FeHfGe₂ (Pbam) by DFT (r2SCAN) => energy of the cheapest swap of two unlike atoms 2.19 eV